Calculated properties

Li1 Lu5 S8 (No. 12) by r2SCAN -> formation energy -2.23 eV/atom
Ni2 O3 (No. 148) by HSE06 -> largest site-resolved magnetic moment 1.66 μB, magnetization 0.00 T, energy of the lowest non-ferromagnetic order relative to the ferromagnetic state -2 meV per magnetic atom
F1 H3 Si1 (No. 36) by HSE06 -> computed E_g^dir 7.36 eV
Cd1 Cu2 Mn4 P4 (No. 25) by r2SCAN -> formation energy -0.34 eV/atom
C2 Ca1 O5 (No. 167) by r2SCAN -> formation energy -1.62 eV/atom
Co3 Ni1 (No. 59) by r2SCAN -> formation energy -0.01 eV/atom
C1 Cr1 Ga1 Mn1 (No. 160) by PBE -> atomic volume 11.2 A^3/atom
C1 S2 (No. 64) by r2SCAN+D4 -> atomic volume 26.1 A^3/atom